Formula  Symmetry  Method  Result
Al6 Mg1 Sc5  No. 71  DFT (r2SCAN)  electronic density of states at the Fermi level N(EF) 0.41 per eV per atom
Br2 Cu2 I1 Tl1  No. 11  r²SCAN+rVV10  energy above hull (E_hull) 5 meV/atom; cohesive energy per atom 3.01 eV/atom; D_calc 6.39 g cm⁻³; heat of formation with spin-orbit effects included -0.466 eV/atom
Bi1 Mg1 Pd6  No. 123  DFT (r2SCAN)  Pd–Pd nearest-neighbor distance 2.76 Å; nearest-neighbour Mg–Pd distance 2.81 Å; nearest-neighbour Pd–Bi distance 2.83 Å
CsPOS2  Immm  r²SCAN+rVV10 shifted to the HSE06 gap  long-wavelength refractive index 1.80; high-frequency dielectric constant 3.24; n at 589 nm 1.84; long-wavelength birefringence 0.282; birefringence at 589 nm 0.324; Abbe's number 27
Ge3 La1 Ni2  No. 139  DFT (r2SCAN)  ρλ product along the least favorable axis 39.1 ×10⁻¹⁶ Ω m²
Ni1 Pt6 Sn1  No. 123  DFT (r2SCAN)  N(EF) including spin-orbit coupling 0.83 per eV per atom
La1 O8 Rh4  No. 166  DFT (r2SCAN)  interband imaginary permittivity ε″ at 3 eV 5.1; interband imaginary permittivity ε″ at 5 eV 4.9
Cu1 Te3 Tl1 Zr1  No. 11  r²SCAN+rVV10  average partial charge on thallium by Bader partitioning 0.51 e; average partial charge on copper by Bader partitioning 0.15 e; average partial charge on zirconium by Bader partitioning 1.77 e; average partial charge on tellurium by Bader partitioning -0.81 e
Ca1 Ga1 Ni1 Sr1  No. 160  r²SCAN+rVV10  optical absorption per unit volume of a small spherical particle in water between 400 and 700 nm 41 μm²/μm³; optical absorption per unit volume of a small spherical particle in water between 700 and 1350 nm 8.8 μm²/μm³
Mo5 Nb4 V1  No. 123  DFT (r2SCAN)  heat of formation -0.11 eV/atom
Bi1 Cu1 Te2  No. 62  r²SCAN+rVV10  average Bader volume of Bi 29.3 Å3; average Bader volume of Cu 16.3 Å3; average Bader volume of Te 36.6 Å3
Ag3 F1 Se1  No. 14  hybrid DFT (HSE06)  calculated VBM–CBM gap 0.73 eV
FeGeF4  C2/c  r²SCAN+U+rVV10  nearest-neighbour Fe–F distance 1.94 Å; nearest-neighbour Ge–F distance 1.95 Å
AlTiTaO6  P42nm  DFT (r2SCAN)  average partial charge on aluminum by Bader partitioning 2.60 e; average partial charge on titanium by Bader partitioning 2.39 e; average partial charge on tantalum by Bader partitioning 3.06 e; average partial charge on oxygen by Bader partitioning -1.34 e
Fe3 Mn1 O12 Sr4  No. 229  r²SCAN+U  reflectivity at 450 nm 33 %; reflectivity at 550 nm 20 %; reflectivity at 633 nm 21 %; reflectivity at 650 nm 23 %
Y2MgSn9  P4/mmm  DFT (r2SCAN)  absorptive part ε2 of the interband dielectric function averaged from 800 to 2500 nm 97